Simulation summary

compound & space group & system & measured & functional & result \\
\hline
ordered TiSi$_{0.5}$Ge$_{0.5}$ & #10 & -1.2% uniaxial strain along [100] & - & PBE & a 2.840 Å; cell parameter along the b axis 3.805 Å; cell parameter along the c axis 5.762 Å; ρ$_{calc}$ 5.320 g cm⁻³; mean nearest-neighbour distance 2.625 Å; distance from silicon to the closest atom in its first coordination shell 2.605 Å \\
O5 Ta1 V1 & #11 & at 6 GPa & - & r2SCAN & a 3.856 Å; cell parameter along the b axis 3.686 Å; cell parameter along the c axis 12.30 Å; ρ$_{calc}$ 5.924 g cm⁻³; mean nearest-neighbour distance 1.796 Å; distance from vanadium to the closest atom in its first coordination shell 1.600 Å \\
S2 Ta1 & #166 & -1% biaxial strain in the (0001) plane & unstrained S2 Ta1 (6R, R-3m): a = 3.335, c = 35.85 Å; unstrained S2 Ta1 (trigonal): density 7.16 g/cm³ (powder, x-ray diffraction) & PBE+D3(BJ) & a 3.295 Å; cell parameter along the c axis 35.34 Å; ρ$_{calc}$ 7.351 g cm⁻³; mean nearest-neighbour distance 2.460 Å; distance from tantalum to the closest atom in its first coordination shell 2.459 Å; longest Ta bond length in the first coordination shell 2.461 Å \\
B82 Ni$_2$In & - & - & a = 4.18, c = 5.13 Å (B82) & PBEsol & a 4.245 Å; cell parameter along the c axis 5.159 Å; ρ$_{calc}$ 9.579 g cm⁻³; mean nearest-neighbour distance 2.494 Å \\
HfTiNbN3 & Imm2 & - & - & PBEsol & a 3.086 Å; cell parameter along the b axis 4.358 Å; cell parameter along the c axis 9.319 Å; ρ$_{calc}$ 9.575 g cm⁻³; mean nearest-neighbour distance 2.156 Å \\
B6 Fe3 Pr4 & #166 & - & - & PBE & a 5.419 Å; cell parameter along the c axis 22.83 Å \\
Ge2 S1 Se5 Sn6 Te2 & #6 & - & - & r2SCAN & a 9.524 Å; cell parameter along the b axis 4.090 Å; cell parameter along the c axis 12.64 Å; ρ$_{calc}$ 5.606 g cm⁻³; mean nearest-neighbour distance 2.695 Å; β (conventional cell) 112.1 ° \\
Cd1 Mn1 Se1 Te1 & #8 & -1.5% biaxial strain in the (001) plane & - & PBEsol & a 18.55 Å; cell parameter along the b axis 4.311 Å; cell parameter along the c axis 8.811 Å; ρ$_{calc}$ 5.413 g cm⁻³; mean nearest-neighbour distance 2.589 Å; distance from tellurium to the closest atom in its first coordination shell 2.664 Å \\